First-principles data

Task: estimate the r2SCAN on r2SCAN+rVV10 geometries result for a surface Ta atom (bonded to 10 Ta, and to 2 C and Hf of the adsorbate; 0.1 Å above the adsorbate-free surface's top heavy atom) beside intact adsorbed HfCp(NMe2)3 on clean Ta(110) surface (θ = 0.81 nm⁻²) (remark: partly dissociated, with a bond stretched by over 18%).
Answer: ground-state q_Bader(Ta) 0.19 e and final-state partial charge on Ta from Bader analysis, including the charge of the core hole -0.56 e

Task: estimate the DFT-r2SCAN result for an Ta atom inserted into amorphous W64B20N16 (relaxation started from the biggest holes in the network, averaged over sites) (remark: a learned potential made the glass).
Answer: q_Bader(Ta) at the lowest-barrier saddle point 1.25 e, Bader atomic volume of Ta at the saddle point of the lowest-barrier jump 13.4 Å³, Ta magnetic moment at the saddle point of the easiest hop 0 μB and dNN(Ta) at the saddle point of the lowest-barrier hop 2.14 Å

Q: What does DFT-r2SCAN give for Ta on Al's site in Mo3Al (space group Pm-3n)?
A: The Bader charge on Ta is 0.58 e, the μ(Ta) is 0 μB, the relaxation volume ΔV_rel is 5.9 Å³ and the closest Ta-Mo contact is 2.80 Å.

Q: What does DFT-r2SCAN give for (0001) cleavage through a layer of substitutional Ta on Ru sites in ruthenium (Ru) (space group P63/mmc) (Ta sheet density 15.79 nm⁻² (1 per primitive in-plane cell), no net charge, cleaved between atomic layers 2.13 Å apart, then relaxed with Ta on the surface) (remark: may be of another magnetic state)?
A: The Bader charge on Ta is 0.28 e, the nearest-neighbour Ta-Ta distance is 2.704 Å and the z(Ta) − z(topmost host atom) is 2.34 Å.

Q: What does r2SCAN on r2SCAN+rVV10 geometries give for a surface Ta atom (bonded to 5 N, and to F of the adsorbate; 0.7 Å below the adsorbate-free surface's top heavy atom; one of 3 alike) beside intact adsorbed SiF4 on bare cubic TaN(100), distorted (coverage 0.65 per nm²) (remark: the thin slab distorts; the surface is metastable, as it has a lower form; partly dissociated, with a bond stretched by over 18%)?
A: The ground-state q_Bader(Ta) is 1.94 e, the final-state partial charge on Ta from Bader analysis, including the charge of the core hole is 1.46 e and the full span of initial-state Ta 4f7/2 XPS shifts within the set of like atoms (highest − lowest) is 0.15 eV.

Q: What does DFT-r2SCAN give for migration of the Ta interstitial in titanium diboride (TiB2) (space group P6/mmm)?
A: The Q_Bader(Ta), lowest-energy state is 1.55 e, the local magnetic moment on Ta in the most stable configuration is 0 μB, the ΔV_rel (ground state) is 22.0 Å³, the d_min(Ta-B) in the lowest-energy configuration is 2.39 Å and the d_min(Ta-Ti) in the lowest-energy configuration is 3.06 Å.

Q: What does r2SCAN on r2SCAN+rVV10 geometries give for a surface Ta atom (bonded to 5 O, and to O of the adsorbate; 3.8 Å below the adsorbate-free surface's top heavy atom) beside intact adsorbed MeOH on a-Ta2O5 functionalized with OH at 4.7 groups/nm² (θ = 0.79 nm⁻²) (remark: one small patch, and a learned potential made the glass; the surface is metastable, as it has a lower form)?
A: The ground-state q_Bader(Ta) is 2.93 e and the final-state partial charge on Ta from Bader analysis, including the charge of the core hole is 2.82 e.

Task: estimate the DFT-r2SCAN result for Ta on Nb's site in NbC (space group Fm-3m).
Answer: Bader charge on Ta 2.04 e, μ(Ta) 0 μB, relaxation volume ΔV_rel -0.3 Å³ and closest Ta-C contact 2.21 Å